{"compound": "α-cadmium diphosphide", "system": "at a pressure of 2 GPa", "method": "GGA-PBEsol", "hole mass (harmonic mean over directions) [m_e]": 0.526}
{"compound": "C13H12Cl2N2OZn", "space_group": "P-1, #2", "method": "vdW-DF-cx", "remark": "doubtful", "hole mass (harmonic mean over directions) [m_e]": 7.492}
{"compound": "Ba3As2S8", "space_group": "P-3m1, #164", "method": "DFT-LDA", "hole mass (harmonic mean over directions) [m_e]": 0.733, "median energy of the optical transitions [eV]": 5.564}
{"compound": "CClN", "space_group": "Imm2", "method": "DFT-LDA", "hole mass (harmonic mean over directions) [m_e]": 1.292}
{"compound": "SrSnO3 (strontium stannate)", "space_group": "Imma, #74", "system": "under uniaxial strain of +3.6% in the [010] direction", "method": "r2SCAN meta-GGA", "remark": "doubtful", "hole mass (harmonic mean over directions) [m_e]": 1.670}
{"compound": "tetragonal platinum(II) sulfide", "method": "GGA-PBEsol", "remark": "doubtful", "hole mass (harmonic mean over directions) [m_e]": 0.331}
{"compound": "C14H12O8S4", "space_group": "P-1, #2", "system": "under uniaxial strain of -1% in the [001] direction", "method": "rVV10", "hole mass (harmonic mean over directions) [m_e]": 2.087, "energy relative to the unstrained cell [meV/atom]": 0.099, "uniaxial stress, positive in tension [GPa]": -0.239}
{"compound": "CaTiF6 (calcium hexafluorotitanate)", "space_group": "Fm-3m, #225", "system": "-1% biaxial strain parallel to (001)", "method": "HSE06 hybrid DFT", "remark": "doubtful", "hole mass (harmonic mean over directions) [m_e]": 4.566}